{"compound": "Ag2CdGeSe4", "space_group": "P-42m, no. 111", "method": "r²SCAN+rVV10", "bulk modulus [GPa]": 54}
{"compound": "Ni4N", "space_group": "Pm-3m", "method": "r²SCAN", "density [g/cm³]": 8.16, "energy above competing phases [meV/atom]": 90, "states at Fermi level [per eV per atom]": 0.89}
{"compound": "Rb2Au", "space_group": "P42/mnm", "method": "r²SCAN", "density [g/cm³]": 3.56, "energy above competing phases [meV/atom]": 67, "cohesive energy [eV/atom]": 1.80, "states at Fermi level [per eV per atom]": 0.61}
{"compound": "ZrPtPb", "space_group": "F-43m", "method": "HSE", "calculated band gap [eV]": 1.11}
{"compound": "PdAu2Se", "space_group": "Cmcm, no. 63", "method": "r²SCAN", "density [g/cm³]": 13.01, "cohesive energy [eV/atom]": 3.37, "states at Fermi level [per eV per atom]": 0.334}
{"compound": "LiLuY2Al2Hf2O12", "space_group": "I-42d, no. 122", "method": "HSEsol", "magnetic moment [μB/atom]": 0.00}
{"compound": "SrLa12Sn2TcO24", "space_group": "R3", "method": "r²SCAN", "remark": "the magnetic order is undecided", "largest atomic moment [μB]": 1.73, "magnetisation [T]": 0.05, "lead of parallel spins over the best other order [meV per magnetic atom]": 0.0}
{"compound": "Na2Nb3O6", "space_group": "P63/mcm, no. 193", "method": "SCAN", "density [g/cm³]": 5.36, "states at Fermi level [per eV per atom]": 0.18}
{"compound": "CaZn(NH2)2F2", "space_group": "Cmcm", "method": "HSE", "calculated least direct gap [eV]": 5.18, "density [g/cm³]": 2.77, "energy above competing phases [meV/atom]": 120}
{"compound": "CaSnTeSe (111)", "space_group": "P4/mmm, no. 123", "method": "r²SCAN+rVV10", "surface energy [J/m2]": 0.46}
{"compound": "AgGa6Br6Cl5", "space_group": "P1", "method": "rev-vdW-DF2", "density [g/cm³]": 3.81, "energy above competing phases [meV/atom]": 77}
{"compound": "HfGe2MoTe3O2F16", "space_group": "C2, no. 5", "method": "r²SCAN+rVV10", "shear modulus [GPa]": 10, "Young's modulus [GPa]": 27}
{"compound": "NaCaSbO4", "space_group": "Pbcn", "method": "r²SCAN", "formation energy [eV/atom]": -2.23}
{"compound": "Ca23GeSb8(BO3)8", "space_group": "P3", "system": "(0001) surface", "method": "r²SCAN", "remark": "perhaps lowered by a distortion", "surface energy [J/m2]": 0.81}
{"compound": "LaAc2GaN3", "space_group": "P21, no. 4", "method": "r²SCAN", "bulk modulus [GPa]": 98}
{"compound": "Ag20Bi3TcOF31", "space_group": "Cm", "method": "r²SCAN", "remark": "the magnetic order is undecided", "magnetic moment [μB/atom]": 0.05}